{"compound": "tetragonal Sn2SrCaO6", "space_group": "P4/mmm, No. 123", "method": "DFT (r2SCAN)", "G_Hill [GPa]": 96.79, "E_VRH [GPa]": 243.8, "second-order elastic constant C11 [GPa]": 328.9, "second-order elastic constant C12 [GPa]": 90.51, "second-order elastic constant C13 [GPa]": 88.14}
{"compound": "hexagonal Sn3WTe8", "space_group": "P-6m2, No. 187", "system": "on the lattice of WMo3Te8", "method": "rVV10", "remark": "doubtful: differences from other cells or methods may come from unequal k-meshes, smearings or other settings", "G_Hill [GPa]": 10.62, "E_VRH [GPa]": 30.27, "second-order elastic constant C11 [GPa]": 72.92, "second-order elastic constant C12 [GPa]": 62.35, "second-order elastic constant C13 [GPa]": 59.63, "second-order elastic constant C33 [GPa]": 112.5}
{"compound": "orthorhombic Cd3PAs", "space_group": "Pmm2, No. 25", "method": "PET-OMAD-S (machine-learned potential)", "G_Hill [GPa]": 20.27, "E_VRH [GPa]": 54.13}
{"compound": "RuIrO3", "space_group": "R3c", "method": "PET-OMat-S (machine-learned potential)", "remark": "doubtful: it relaxed to a cell whose proportions differ from the given one's by over 8%", "G_Hill [GPa]": 59.66, "E_VRH [GPa]": 164.9, "second-order elastic constant C11 [GPa]": 307.8, "second-order elastic constant C12 [GPa]": 207.0, "second-order elastic constant C13 [GPa]": 216.9, "second-order elastic constant C33 [GPa]": 232.4}